PBEsol+DMFT predicts that L12 FePd3 (Pm-3m) (at 2.5 GPa) has a largest lasting magnetic moment of any d shell in the paramagnetic regime of 2.999 Bohr magnetons and an instantaneous d-shell moment (maximum over sites) of 3.106 Bohr magnetons.
PBEsol+DMFT gives CaCoFeGe2 (I-4m2) a largest lasting magnetic moment of any d shell in the paramagnetic regime of 0.528 Bohr magnetons, an instantaneous d-shell moment (maximum over sites) of 1.806 Bohr magnetons and a quasiparticle mass enhancement of 1.511.
PBEsol+DMFT predicts that Zr2V2B3 (#12) has a largest lasting magnetic moment of any d shell in the paramagnetic regime of 0.220 Bohr magnetons, an instantaneous d-shell moment (maximum over sites) of 1.772 Bohr magnetons and a quasiparticle mass enhancement of 1.173.
PBEsol+DMFT predicts that Mo3Al4 (#139) has a largest lasting magnetic moment of any d shell in the paramagnetic regime of 0.356 Bohr magnetons, an instantaneous d-shell moment (maximum over sites) of 1.801 Bohr magnetons and a quasiparticle mass enhancement of 1.172.
PBEsol+DMFT predicts that Ir3Co (#139) (-2% uniaxial strain along [001]) has a largest lasting magnetic moment of any d shell in the paramagnetic regime of 0.491 Bohr magnetons, an instantaneous d-shell moment (maximum over sites) of 1.562 Bohr magnetons and a quasiparticle mass enhancement of 1.342.
PBEsol+DMFT predicts that Na2LiRhH6 (#164) has a largest lasting magnetic moment of any d shell in the paramagnetic regime of 0.028 Bohr magnetons and an instantaneous d-shell moment (maximum over sites) of 1.023 Bohr magnetons.
PBEsol+DMFT predicts that Ti6In2N (#164) (at 3 GPa) has a largest lasting magnetic moment of any d shell in the paramagnetic regime of 0.286 Bohr magnetons, an instantaneous d-shell moment (maximum over sites) of 1.653 Bohr magnetons and a quasiparticle mass enhancement of 1.368.
PBEsol+DMFT gives Mn2NiPdAl4 (#47) (+3% biaxial strain in the (001) plane) a largest lasting magnetic moment of any d shell in the paramagnetic regime of 2.357 Bohr magnetons and an instantaneous d-shell moment (maximum over sites) of 2.834 Bohr magnetons.